Crystal; Space group; Method; Magnetic moment [μB per atom]
strontium tantalum oxide (Sr2Ta5O9); P4/mmm, #123; r2SCAN meta-GGA; 0.00
mercury cadmium telluride (Hg2CdTe3); Cc, #9; r2SCAN meta-GGA; 0.00